Simulation summary

BaAg<sub>4</sub>In intermetallic [F-43m, cubic] by DFT (r2SCAN) -> closest Ag–Ag contact distance 2.86 Å, shortest Ag–In bond length 3.38 Å, shortest Ba–Ag bond length 3.39 Å
SrPbSe2 [P4/mmm] by r2SCAN+rVV10 -> shortest Pb–Se bond length 3.09 Å, shortest Sr–Se bond length 3.09 Å
Cu<sub>2</sub>ScSb<sub>2</sub>O<sub>4</sub>Se<sub>2</sub> [I4/mmm, tetragonal] by r2SCAN+rVV10 -> shortest Sb–O bond length 2.14 Å, shortest Sc–O bond length 2.25 Å, shortest Cu–Se bond length 2.43 Å
Rb2Tb2NpS6 [C2/m] by r2SCAN+rVV10 -> shortest Np–S bond length 2.70 Å, shortest Tb–S bond length 2.75 Å, shortest Rb–S bond length 3.33 Å
CaGe(BO3)2 [R-3] by DFT (r2SCAN) -> shortest B–O bond length 1.38 Å, shortest Ge–O bond length 1.89 Å, shortest Ca–O bond length 2.37 Å
Sr<sub>3</sub>Mn<sub>2</sub>CmO<sub>8</sub> [Amm2, orthorhombic] by r2SCAN+U -> shortest Mn–O bond length 1.91 Å, d<sub>NN</sub>(Cm–O) 2.38 Å, shortest Sr–O bond length 2.42 Å
KRhH2Cl8 [P-1] by r2SCAN+rVV10 -> shortest H–Cl bond length 1.31 Å, shortest Rh–Cl bond length 2.28 Å, shortest K–Cl bond length 3.29 Å
Ca<sub>2</sub>CoVO<sub>6</sub> (calcium cobalt vanadium oxide) [P2<sub>1</sub>/m, monoclinic] by r2SCAN+U -> shortest V–O bond length 1.86 Å, shortest Co–O bond length 1.89 Å, shortest Ca–O bond length 2.34 Å